- 3C-SiC [#216], tin on the carbon site, defect charge +3, spin moment 3 μ_B, concentration 1·10²⁰ cm⁻³, neglecting scattering by free electrons and holes: r2SCAN + T-matrix and Boltzmann transport (remark: this method missed its lab check on dopants that give free carriers; leaves out scattering by the defect's spin or reorientation; may not be converged in the phonon mesh) LTC at 300 K with the defect modelled solely by its mass difference ΔM 195 W/(m·K)
- ferroelectric LiTaO3 [R3c], Gd on Ta's site: HSE d_min(Gd–O), q = -2 2.17 Å, Δr(Gd) from the lattice site, q = -2 0.06 Å
- TiC [#225], added Au atom, C-site kick-out, with the displaced C kept in the cell: r²SCAN Bader charge on Au -0.70 e, Au site moment, m(Au) 0 Bohr magnetons, relaxation volume 24.8 Å3, d_min(Au-C) 2.19 Å, d_min(Au-Ti) 2.42 Å
- Ni(iPr-dad)2 adsorbed on Ni/Si-terminated NiSi(111) precovered with 3.9 Cl per nm², 1.54 nm² cell, iPr-dad: 1,4-diisopropyl-1,4-diazabutadiene: RPBE//rev-vdW-DF2 (remark: the same calculation in rev-vdW-DF2 missed its lab check on clean surfaces; includes a transfer of charge that depends on the cell, and is probably overstated; the search may have missed a lower arrangement of the layer; it binds differently on the clean surface) change in adsorbate binding energy from the clean surface (positive = weakened, negative = strengthened) -0.63 eV
- InMe3 adsorbed on hydroxylated monoclinic ZrO2(-111), with 2.3 terminal OH, 2.3 bridging OH and 2.3 H2O per nm², adsorbed as the whole molecule, 0.75 per square nanometre: ωB97M-V//r2SCAN+rVV10 (remark: not checked against measurements; a bond of the surface opens) ΔE_ads (negative means binding) -1.12 eV
- wurtzite Al0.67Sc0.33N(0001) thin-film capacitor with its top and bottom Mo(110) electrodes shorted together, 8 cation planes thick, ordered alloy with zigzag chains of the rarer cation, bcc Mo strained to fit the film, abrupt single-domain model, with 1/3 N added for each outermost cation at its top interface, polarized toward the top interface, at the interface that the polarization points toward: r2SCAN+rVV10 (remark: not checked against measurements) distance between the film's outermost cation plane and the first electrode plane 2.90 Å, electrode rumpling (first atomic layer) 0.33 Å, net Bader charge on the half of the electrode adjacent to the interface 1.36 e/nm², ⟨q_Bader⟩ of the film's outermost N atoms -2.04 e, maximum protrusion of film nitrogen beyond the film's outermost cations 1.74 Å
- Cl2 on hydroxylated monoclinic HfO2(001) with 7.6 bridging OH per nm², adsorbed as the whole molecule, 0.95 per square nanometre: r2SCAN+rVV10 energy cost of deforming the surface to its adsorbed geometry 0.09 eV, energy cost of distorting the adsorbate from its free geometry to its adsorbed geometry 0.06 eV, interaction energy of the deformed adsorbate and surface -0.77 eV, E_c^nl contribution to E_ads -0.22 eV, ZPE change on adsorption 0.03 eV, highest-frequency harmonic mode of the adsorbate 416 1/cm
- amorphous indium-gallium oxide (1:5 In:Ga), Ga atom (bonded to 4 O; 3.96 Å from the defect) at an O vacancy (charge 0; the missing O was bonded to 1 In and 2 Ga; nearest metals Ga at 1.3 Å, Ga at 1.4 Å, In at 2.6 Å, Ga at 3.3 Å and In at 3.7 Å): r²SCAN (remark: not checked against measurements; a learned potential made the glass; with the core hole its sign may differ) initial-state Ga 1s core-level binding energy shift relative to the Ga average in the defect-free film 0.12 eV, initial-state gallium 1s core-electron binding energy minus that of the same atom without the defect 0.04 eV